Simulation summary

With r²SCAN+rVV10, we obtain for the reaction O-H* + O-SiH2Cl* → (O)2SiH2* + HCl (later ligand exchange; following O-H* + SiH2Cl2 → O-SiH2Cl* + HCl; the grafted Si is bonded to one O of the surface) on amorphous InGaZnO₄ surface with an OH density of 6.9 nm⁻² (lateral cell area of 1.16 nm²) (remark: may be largely strain; one patch of a glass that a learned potential made) a zero-point correction to the reaction energy (to the separated products) of -0.11 eV.
Calculations on an isolated slab with 8 metal-atom layers built from bulk P21/c Hf₀.₅Zr₀.₅O₂ in the (1̄11) orientation (layered Hf/Zr ordering, 4 adsorbed H₂O per face, 44 Å² surface cell) with one-shot HSE06 on r²SCAN+rVV10 orbitals and geometries (remark: not checked against measurements) yield an energy relative to the bulk monoclinic (P21/c) phase and free H2O at 0 K of -52.0 meV per cation.
With r2SCAN meta-GGA, we obtain for Sr-doped Pbcn HfO₂ (3.12 cat.% Sr) with compensating O vacancies on 1.56% of O sites (unstressed, disorder represented by a single Hf₃₁SrO₆₃ quasirandom cell) (remark: not checked against measurements) an energy relative to the polar Pca21 phase of 38.9 meV per formula unit.
Calculations on interstitial Re in diamond cubic Si [Fd-3m] (charge 0, spin 1/2, about D2 symmetry, nucleus: Si with 4 Si at 2.35 to 2.39 Å and 1 Re at 2.72 Å, 2.72 Å from the atom with the most spin, mean of 2 alike, the higher in isotropic coupling's size of 2 such) with HSE06 hybrid DFT (remark: sensitive to the k-mesh) yield a net spin on the atom (in its Voronoi cell) of 0.007 electrons, a net s spin on the atom (in its PAW sphere) of -0.003 electrons, a net p spin on the atom (in its PAW sphere) of -0.010 electrons and a net d spin on the atom (in its PAW sphere) of 0.007 electrons.